formula & system & theory & remark & result \\
\hline
fcc Ir Σ9 (114)[1-10] symmetrical tilt grain boundary with Mo impurity & area per solute atom of 1.25 nm² & DFT-PBEsol & only its sign in r2SCAN was checked against measurements; the parted cell's thin grains changed as it relaxed & Rice-Wang change in the work of separation per solute atom (negative if embrittling) (solute at its most stable site on either fracture surface) 0.06 eV \\
Pd solute at a Σ17 [001](410) symmetric tilt GB in fcc Cu & area per solute atom of 0.79 nm² & DFT (r2SCAN) & only its sign was checked against measurements & Rice-Wang change in the work of separation per solute atom (negative if embrittling) (solute at its most stable site on either fracture surface) 0.36 eV; change in the work of separation per area (solute at its most stable site on either fracture surface) 0.07 J/m² \\
C at the Ir(111)/TaN(0001) coincidence interface with N-terminated WC-type TaN & solute coverage 1 atom per 1.02 nm², 16:13 coincidence cell, 13.9° rotation, TaN strained 2.7% and 2.7% & DFT (r2SCAN) & this method missed its lab check; an idealized interface, with no sites tried inside the TaN; the fracture surfaces are metastable & Rice-Wang change in the work of separation per solute atom (negative if embrittling) (solute on the TaN fracture surface) 0.73 eV; change in the work of separation per area (solute on the TaN fracture surface) 0.11 J/m² \\
Cu at the coincidence interface of W(001) with TiN(001) & one solute atom per 0.80 nm², matched at 8:9 surface cells, rotated by 45°, TiN strained by -0.2% and -0.2% & DFT-PBEsol & the same calculation in r2SCAN missed its lab check; an idealized interface, with no sites tried inside the TiN & Rice-Wang change in the work of separation per solute atom (negative if embrittling) (solute on the W fracture surface) -0.09 eV \\
Hf at the bcc Mo Σ11 (332)[1-10] symmetric tilt boundary & area per solute atom of 0.93 nm² & RPBE & only its sign in r2SCAN was checked against measurements & Rice-Wang change in the work of separation per solute atom (negative if embrittling) (solute left where the cleavage finds it) 0.17 eV \\
O substituting for N at the Σ3 (111)[1-10] symmetric tilt grain boundary in rock-salt TiN & area per solute atom of 0.70 nm² & DFT (r2SCAN) & not checked against measurements; the fracture surfaces are metastable & Rice-Wang change in the work of separation per solute atom (negative if embrittling) (solute at its most stable site on either fracture surface) -2.20 eV; change in the work of separation per area (solute at its most stable site on either fracture surface) -0.50 J/m²; free-surface segregation energy from a substitutional site in bulk TiN (negative if bound) (solute at its most stable site on either fracture surface) -2.29 eV \\
Al at the coincidence interface of Ru(0001) with β-Si3N4(0001) & one solute atom per 1.58 nm², matched at 25:3 surface cells, rotated by 30°, Si3N4 strained by 2.6% and 2.6% & DFT-PBEsol & the same calculation in r2SCAN missed its lab check; an idealized interface, with no sites tried inside the Si3N4; the fracture surfaces are metastable; includes a transfer of charge that parted faces wouldn't have & Rice-Wang change in the work of separation per solute atom (negative if embrittling) (solute on the Si3N4 fracture surface) -0.02 eV \\
Ni-doped (11-24)[1-100] symmetric tilt GB in hcp Ru & area per solute atom of 0.65 nm² & DFT (r2SCAN) & only its sign was checked against measurements; the host has moments that may be an artifact & Rice-Wang change in the work of separation per solute atom (negative if embrittling) (solute at its most stable site on either fracture surface) -0.53 eV; change in the work of separation per area (solute at its most stable site on either fracture surface) -0.13 J/m² \\
As_Si substitutional defect at the (114) symmetric [1-10]-tilt grain boundary in C11b WSi$_2$ & area per solute atom of 0.82 nm² & RPBE & not checked against measurements & Rice-Wang change in the work of separation per solute atom (negative if embrittling) (solute left where the cleavage finds it) -0.44 eV \\
Mg_Si at the CoSi$_2$(111) (Si-terminated)/TaN(0001) (WC-type, Ta-terminated) coincidence interface & solute coverage 1 atom per 0.86 nm², 7:12 coincidence cell, 10.9° rotation, TaN strained -2.2% and -2.2% & RPBE & the same calculation in r2SCAN missed its lab check; an idealized interface, with no sites tried inside the TaN; the conductor would break within itself first & Rice-Wang change in the work of separation per solute atom (negative if embrittling) (solute on the CoSi2 fracture surface) 0.03 eV \\
Si at the Σ5 (310)[001] symmetric tilt grain boundary in bcc Ta & one solute atom per 1.04 nm² & RPBE & only its sign in r2SCAN was checked against measurements; the cut leaves faces that lie above the crystal's plain ones & Rice-Wang change in the work of separation per solute atom (negative if embrittling) (solute at its most stable site on either fracture surface) -0.63 eV \\
C segregant at the Σ3 (112)[1-10] STGB in bcc W & area per solute atom of 0.74 nm² & RPBE & only its sign in r2SCAN was checked against measurements & Rice-Wang change in the work of separation per solute atom (negative if embrittling) (solute left where the cleavage finds it) -0.22 eV \\